Computed values

Task: estimate the CCSD(T)//ωB97X-D3(BJ) result for the gas-phase electron-impact dissociative ionization e + PbH₄ → PbH₃⁺ + H + 2e (remark: not checked against measurements).
Answer: thermodynamic threshold (T = 0 K) 10.30 eV

Task: estimate the B2GP-PLYP-D3(BJ)//ωB97X-D3(BJ) result for the gas-phase dissociative electron attachment e⁻ + Ir(C5Me5)(CO)2 → Ir(CO)2 + C5Me5⁻ (remark: not checked against measurements).
Answer: thermodynamic threshold (T = 0 K) 3.26 eV

Q: What does ωB97M-V//ωB97X-D3(BJ) give for the gas-phase dissociative ionization e⁻ + Cu(acac)(NH3) → Cu(NH3) + acac⁺ (rearranged) + 2 e⁻ (acac: acetylacetonato) (remark: not checked against measurements)?
A: The thermodynamic threshold (T = 0 K) is 12.33 eV.

Q: What does PBE0-D3(BJ)//ωB97X-D3(BJ) give for the gas-phase dissociative ionization e⁻ + GaMe2(NSi2H6) → GaMe2⁺ + NSi2H6 + 2 e⁻ (remark: not checked against measurements)?
A: The thermodynamic threshold (T = 0 K) is 10.07 eV.

Task: estimate the r2SCAN-D4//ωB97X-D3(BJ) result for the gas-phase dissociative ionization e⁻ + SiEt(NMe2)3 → SiEt(NMe2)2 + NMe2⁺ + 2 e⁻ (remark: not checked against measurements; a ground state's spin is unsure; the ion is taken intact, though it has a lower isomer).
Answer: thermodynamic threshold (T = 0 K) 12.37 eV

Task: estimate the CCSD(T)//ωB97X-D3(BJ) result for the gas-phase dissociative electron attachment e⁻ + AlMe(Me-amd) → Al(Me-amd)⁻ + CH3 (Me-amd: N,N'-dimethylacetamidinato) (remark: not checked against measurements).
Answer: thermodynamic threshold (T = 0 K) 2.31 eV

Q: What does B2GP-PLYP-D3(BJ)//ωB97X-D3(BJ) give for the gas-phase dissociative ionization e⁻ + GeMe3(O2CH) → GeMe3⁺ + O2CH + 2 e⁻ (remark: not checked against measurements)?
A: The thermodynamic threshold (T = 0 K) is 11.00 eV.

Task: estimate the r2SCAN-D4//ωB97X-D3(BJ) result for the gas-phase dissociative electron attachment e⁻ + Ni(MeCp) → Ni⁻ + MeCp (remark: not checked against measurements).
Answer: thermodynamic threshold (T = 0 K) 1.64 eV

Q: What does CCSD(T)//ωB97X-D3(BJ) give for dissociative electron attachment to gas-phase V(SiH₃)₃ producing V(SiH₃)₂⁻ and SiH₃ (remark: not checked against measurements; some of this molecule's thresholds have a large triples correction)?
A: The thermodynamic threshold (T = 0 K) is -0.15 eV.

Task: estimate the PBE0-D3(BJ)//ωB97X-D3(BJ) result for the gas-phase ion-pair formation e⁻ + SiH3(NEtMe) → SiH2(NEtMe)⁺ + H⁻ + e⁻ (remark: not checked against measurements).
Answer: thermodynamic threshold (T = 0 K) 9.27 eV

Task: estimate the PBE0-D3(BJ)//ωB97X-D3(BJ) result for O⁻ formation from gaseous NbO₂ by electron-induced ion-pair dissociation, leaving NbO⁺ (remark: not checked against measurements).
Answer: thermodynamic threshold (T = 0 K) 12.16 eV

Task: estimate the ωB97M-V//ωB97X-D3(BJ) result for the gas-phase ion-pair formation e⁻ + In(EtCp)Me2 → InMe2⁺ + EtCp⁻ + e⁻ (remark: not checked against measurements).
Answer: thermodynamic threshold (T = 0 K) 6.69 eV

Q: What does PBE0-D3(BJ)//ωB97X-D3(BJ) give for the polar dissociation of gaseous (CF₃)₂CHOH under electron impact (positive ion: rearranged CF₃CHCF₃⁺, negative ion: OH⁻) (parent molecule: hexafluoroisopropanol) (remark: not checked against measurements)?
A: The thermodynamic threshold (T = 0 K) is 11.68 eV.

Q: What does r2SCAN-D4//ωB97X-D3(BJ) give for the gas-phase dissociative electron attachment e⁻ + La(vinyl)Cl2 → LaCl2⁻ + C2H3 (remark: not checked against measurements)?
A: The thermodynamic threshold (T = 0 K) is 2.01 eV.

Task: estimate the CCSD(T)//ωB97X-D3(BJ) result for the gas-phase dissociative ionization e⁻ + BMe(OEt) → B(OEt)⁺ + CH3 + 2 e⁻ (remark: not checked against measurements).
Answer: thermodynamic threshold (T = 0 K) 11.11 eV

Q: What does PBE0-D3(BJ)//ωB97X-D3(BJ) give for the gas-phase dissociative ionization e⁻ + HfOF → HfO + F⁺ + 2 e⁻ (remark: not checked against measurements)?
A: The thermodynamic threshold (T = 0 K) is 23.31 eV.

Task: estimate the CCSD(T)//ωB97X-D3(BJ) result for the gas-phase dissociative electron attachment e⁻ + Rh(NMe2) → Rh + NMe2⁻ (remark: not checked against measurements; a ground state's spin is unsure; an atom's spin-orbit lowering may be too small).
Answer: thermodynamic threshold (T = 0 K) 1.75 eV

Q: What does CCSD(T)//ωB97X-D3(BJ) give for the gas-phase ion-pair formation e⁻ + HSCH2CH2SH → HSCH2CH2S⁺ (rearranged) + H⁻ + e⁻ (parent molecule: 1,2-ethanedithiol) (remark: not checked against measurements)?
A: The thermodynamic threshold (T = 0 K) is 9.69 eV.

Task: estimate the B2GP-PLYP-D3(BJ)//ωB97X-D3(BJ) result for the gas-phase dissociative electron attachment e⁻ + Ta(NtBu)H → TaH⁻ + NtBu (remark: not checked against measurements; a ground state's spin is unsure; lacks the spin-orbit correction).
Answer: thermodynamic threshold (T = 0 K) 5.73 eV

Task: estimate the ωB97M-V//ωB97X-D3(BJ) result for the gas-phase dissociative electron attachment e⁻ + InBr3(SMe2) → InBr3⁻ + Me2S (remark: not checked against measurements).
Answer: thermodynamic threshold (T = 0 K) -1.34 eV

Q: What does r2SCAN-D4//ωB97X-D3(BJ) give for Br⁻ formation from gaseous CoBr(CO)₂ by electron-induced ion-pair dissociation, leaving Co(CO)₂⁺ (remark: not checked against measurements)?
A: The thermodynamic threshold (T = 0 K) is 7.38 eV.

Task: estimate the ωB97M-V//ωB97X-D3(BJ) result for the gas-phase dissociative ionization e⁻ + GaMe3(C2H4) → GaMe3 + C2H4⁺ + 2 e⁻ (remark: not checked against measurements).
Answer: thermodynamic threshold (T = 0 K) 10.45 eV

Task: estimate the B2GP-PLYP-D3(BJ)//ωB97X-D3(BJ) result for the gas-phase dissociative ionization e⁻ + SnH(NMe2)2 → Sn(NMe2)2⁺ + H + 2 e⁻ (remark: not checked against measurements).
Answer: thermodynamic threshold (T = 0 K) 8.09 eV

Q: What does CCSD(T)//ωB97X-D3(BJ) give for the gas-phase dissociative ionization e⁻ + VMe4 → VMe3 + CH3⁺ + 2 e⁻ (remark: not checked against measurements; some of this molecule's thresholds have a large triples correction)?
A: The thermodynamic threshold (T = 0 K) is 12.22 eV.

Q: What does B2GP-PLYP-D3(BJ)//ωB97X-D3(BJ) give for the production of NH₂⁻ plus InH₂ by dissociative attachment of a free electron to vapor-phase InH₂(NH₂) (remark: not checked against measurements)?
A: The thermodynamic threshold (T = 0 K) is 2.63 eV.

Task: estimate the r2SCAN-D4//ωB97X-D3(BJ) result for dissociative electron attachment to gas-phase CF₃CH₂CHF₂ producing CF₃CH₂⁻ and CHF₂ (parent molecule: 1,1,1,3,3-pentafluoropropane) (remark: not checked against measurements).
Answer: thermodynamic threshold (T = 0 K) 2.37 eV

Task: estimate the r2SCAN-D4//ωB97X-D3(BJ) result for the gas-phase ion-pair formation e⁻ + c-C4F8O → C4F7O⁺ (SMILES F[C]1OC(F)(F)C(F)(F)C1(F)F) + F⁻ + e⁻ (parent molecule: octafluorotetrahydrofuran) (remark: not checked against measurements).
Answer: thermodynamic threshold (T = 0 K) 10.03 eV

Task: estimate the ωB97M-V//ωB97X-D3(BJ) result for the gas-phase ion-pair formation e⁻ + CuCp(NH3) → CuCp⁻ + NH3⁺ + e⁻ (remark: not checked against measurements; a structure keeps a stray imaginary mode).
Answer: thermodynamic threshold (T = 0 K) 10.80 eV

Task: estimate the r2SCAN-D4//ωB97X-D3(BJ) result for the gas-phase dissociative ionization e⁻ + SeH(NEtMe) → SeH + NEtMe⁺ (rearranged) + 2 e⁻ (remark: not checked against measurements).
Answer: thermodynamic threshold (T = 0 K) 7.17 eV

Q: What does ωB97M-V//ωB97X-D3(BJ) give for H⁻ formation from gaseous GeH₂(OH) by electron-induced ion-pair dissociation, leaving GeH(OH)⁺ (remark: not checked against measurements)?
A: The thermodynamic threshold (T = 0 K) is 9.98 eV.

Q: What does PBE0-D3(BJ)//ωB97X-D3(BJ) give for the gas-phase ion-pair formation e⁻ + MoCl4(OEt) → MoCl4⁻ + OEt⁺ (rearranged) + e⁻ (remark: not checked against measurements)?
A: The thermodynamic threshold (T = 0 K) is 5.87 eV.

Task: estimate the PBE0-D3(BJ)//ωB97X-D3(BJ) result for the gas-phase dissociative electron attachment e⁻ + Sn(nBu)Cl2 → SnCl2⁻ + nBu (remark: not checked against measurements).
Answer: thermodynamic threshold (T = 0 K) -0.69 eV